According to PBEsol, tetragonal Ta₅WCo₄ (P4/mmm, no. 123) (on the lattice of Ta5WMo4) has a net moment of 0.65 μB per atom.
At the PBEsol+SOC level, beta2-Na₂UF₆ shows a net moment of 0.18 μB per atom.
According to PBEsol, Cs2Li2RhO4 (Immm) (+2% biaxial strain in the (001) plane) has a net moment of 0.11 μB per atom.
At the PBEsol level, rhombohedral FeNiMn₂O₆ (R3, no. 146) (remark: not the ground state; doubtful: the cell isn't fully relaxed) shows a net moment of 1.04 μB per atom.